Crystal; Space group; System; Method; Result
DyMgNi₄; F4̄3m; -; r2SCAN; enthalpy of formation -0.36 eV atom⁻¹
Ba₄SrAs₄(001) surface; Cmce; -; RPBE; Ead of N using RPBE 0.92 eV
Ba₂LaCu₄; R3̄m; -; r2SCAN+rVV10; magnetic moment 0.00 μB/atom
Ca₃P₂; R3̄c; -; r2SCAN; V/N 29.0 Å^3/atom
Ca₂MgV₄Si₈O₂₂F₂; C2/m; -; r2SCAN+U; "D_calc 3.30 g/cc; signed distance to the hull of all other phases (positive above) 6 meV per atom"
TiTaTe₄; P2/m; -; r2SCAN+D4; "D_calc 7.35 g/cc; signed distance to the hull of all other phases (positive above) 15 meV per atom; electronic density of states at the Fermi level N(EF) 0.53 per eV per atom"
Pt3Ga3Ge4; Im-3m; (111) surface; r2SCAN; surface formation energy 0.65 J/m²
Zr₅O₂N₅; C2/m; -; r2SCAN; V/N 12.0 Å^3/atom
Ni₃InSnS₂; P2/m; -; r2SCAN; magnetic moment 0.00 μB/atom
Mn₃In₂Cl₈; R3̄m; -; HSE06; calculated min. direct gap 3.87 eV
NaTa₆Nb₂Ge₈Sb₈; P4/nmm; -; r2SCAN+rVV10; "D_calc 9.78 g/cc; signed distance to the hull of all other phases (positive above) 36 meV per atom; cohesive energy per atom 5.05 eV atom⁻¹; electronic density of states at the Fermi level N(EF) 0.33 per eV per atom"
Cs₃Ga₁₃As₁₀; R3̄; no spin; r2SCAN+rVV10; V/N 24.4 Å^3/atom
AcNi₂As₂(102) surface; I4/mmm; no spin; r2SCAN; WF 3.91 eV
Sc₂Te₃; P2/m; -; r2SCAN+rVV10; enthalpy of formation -1.41 eV atom⁻¹
KCdP(0001) surface; P6₃/mmc; -; r2SCAN; ionization potential (IP) 1.40 eV
Cs₆MgGe₈; Pa3̄; -; r2SCAN; magnetic moment 0.00 μB/atom
Mn₅Ge(131) surface; Cmmm; -; r2SCAN; surface formation energy 1.38 J/m²
LaY₂Hf₆N₉; P3̄1m; -; r2SCAN; "shear elastic modulus 155 GPa; elastic modulus (E) 379 GPa"
Na₂HgF₄; Fd3̄m; -; DD-r2SCANH with spin-orbit coupling; DD-r2SCANH minimum direct gap minus fundamental gap 0.00 eV
Na₂Sr₇O₈; P3̄m1; -; G0W0@r2SCAN; quasi-particle gap from single-shot GW 5.71 eV
ZrMnNi₄; F4̄3m; -; r2SCAN; "charge-current spin polarization Pj (majority spin positive) -2 %; minimum directional plasma frequency 3.25 eV; plasma frequency maximized over polarization directions 3.25 eV; resistivity scaling figure of merit ρ0 × λ 15.5 10⁻¹⁶ Ω m²; product of bulk resistivity and mean free path along the most favourable axis 15.5 10⁻¹⁶ Ω m²; ρ0λ along the worst transport axis 15.5 10⁻¹⁶ Ω m²"
Li2TeCl6; P-31m; (0001) surface; r2SCAN+rVV10; ionization potential (IP) 7.44 eV
Rb₇Ti₈O₂₀; P2₁/m; -; r2SCAN; "D_calc 3.58 g/cc; signed distance to the hull of all other phases (positive above) 51 meV per atom; cohesive energy per atom 5.70 eV atom⁻¹"
Cu₂Al₂Te₃S; C2; -; derived from HSE06, and from the study of doping limits (r2SCAN+rVV10, against HSE06's band edges); doping-limit window width 1.06 eV